Computed values

| Compound | Symmetry | System | Theory | Calculated lowest direct band-gap energy E_dir [eV] | lab value |
|---|---|---|---|---|---|
| rhombohedral bismuth telluride (Bi2Te3) | R-3m, rhombohedral | (0001) in-plane biaxial strain of -1.6% | HSE06@PBE | 0.621 | unstrained Bi2Te3 (R-3m): smallest direct gap 0.18 eV |
| Li6NbAsO8 | P2 | +3% uniaxial strain along [010] | GLLB-SC | 5.778 | - |